orthorhombic AgRbH2Cl4 in I222, lattice parameters set to RbAgH2Br4 values by r2SCAN -> computed minimum direct band gap 3.822 eV
cubic TaK3Te4 in I-43m by PET-OMat-S (machine-learned potential) -> bulk modulus K 11 GPa
LiGaSSe in I212121 by r2SCAN -> computed band gap Eg 3.15 eV
rhombohedral Zn3CdTe4 in R3m by GW (G₀W₀@r2SCAN) -> computed band gap Eg 2.15 eV